First-principles data

Formula & Space group & System & Functional & Remark & Substitution energy [eV] \\
\hline
Ni$_{2}$La$_{2}$SbP & P$\bar{6}$m2 & substitutional copper on the nickel site ($\mathrm{Cu_{Ni}}$) (next to 3 Sb), 1 in 8 & PET-OMat-S (machine-learned potential) & - & 0.22 \\
Nb$_{2}$ZrN$_{3}$ & P$\bar{6}$m2 & substitutional oxygen on the nitrogen site ($\mathrm{O_{N}}$) (site 1 of 3), 1 in 24 & OFR2 & doubtful: it includes the strain energy of another functional's geometry & -1.04 \\
K2NiF4-type SnBa$_{2}$O$_{4}$ & - & substitutional germanium on the oxygen site ($\mathrm{Ge_{O}}$) (next to 1 Sn), 1 in 20 & BEEF-vdW & doubtful: it includes the strain energy of another functional's geometry & 7.08 \\
Ti$_{3}$Se$_{4}$ & P6$_{3}$/m & substitutional hafnium on the titanium site ($\mathrm{Hf_{Ti}}$), 1 in 12 & rMS-RPBEl & doubtful: it includes the strain energy of another functional's geometry & -0.04 \\
NbAu$_{3}$Te$_{4}$ & P$\bar{4}$3m & substitutional bismuth on the tellurium site ($\mathrm{Bi_{Te}}$), 1 in 16 & PET-OMAD-S (machine-learned potential) & - & 0.84 \\
CaAgRhH6 & F-43m & Mn substituting for Rh, 1 in 4 & PBEsol & - & 2.24 \\
MoCa$_{2}$N$_{3}$ & P$\bar{1}$ & substitutional oxygen on the nitrogen site ($\mathrm{O_{N}}$) (site 2 of 3), 1 in 18 & PBEsol & - & -1.44 \\
BiPt$_{2}$Se$_{3}$ & R$\bar{3}$m & substitutional tin on the bismuth site ($\mathrm{Sn_{Bi}}$), 1 in 4 & rVV10 & - & -0.31 \\
Au$_{5}$MgSr & I$\bar{4}$m2 & substitutional lead on the magnesium site ($\mathrm{Pb_{Mg}}$), 1 in 4 & PBEsol & - & 1.41 \\
Sr5Bi3O & Fmmm & Sn substituting for Bi (9-fold site), 1 in 12 & HSE06 & - & 0.70 \\
PbPdLa & P31m & substitutional magnesium on the lead site ($\mathrm{Mg_{Pb}}$), 1 in 9 & vdW-DF2 & doubtful: it includes the strain energy of another functional's geometry & -0.23 \\
NaCaVO4 & Cmcm & Sn substituting for V, 1 in 4 & HSE06 & - & 7.69 \\
CuCaF$_{5}$ & C2/c & substitutional yttrium on the calcium site ($\mathrm{Y_{Ca}}$), 1 in 4 & PBEsol & not the ground state; doubtful: two programs disagree under PBEsol & -4.02 \\
In$_{4}$PdSr & P2$_{1}$/m & substitutional nickel on the palladium site ($\mathrm{Ni_{Pd}}$), 1 in 4 & HSE06 & - & 1.12 \\
FeSi-type RuSi & P213 & Nb substituting for Ru, 1 in 16 & optB88-vdW & doubtful: it includes the strain energy of another functional's geometry & 0.76 \\
pilsenite (Bi$_{4}$Te$_{3}$) & R$\bar{3}$m & substitutional yttrium on the bismuth site ($\mathrm{Y_{Bi}}$) (6-fold site), 1 in 16 & PBEsol & - & -2.60 \\